crystal & symmetry & system & functional & result \\
\hline
titanium niobium aluminum nitride (TiNbAlN) & P-6m2 & (11-20) slab, 6.0 Å thick & r2SCAN+SOC & N(E) within ~0.2 eV of EF 0.583 states/eV per atom \\
magnesium beryllium phosphide (MgBe2P2) & P-3m1 & - & HSEsol & calculated band gap 1.24 eV \\
platinum nitride (PtN2) & - & film with its surfaces parallel to the (001) planes, ~12 Å thick, outermost N replaced by Sb & r²SCAN & ionization potential 3.89 eV \\
ordered AuN2Te0.5Se0.5 & P1 & - & r2SCAN+D3(BJ) & volume per atom 24.0 Å^3/atom \\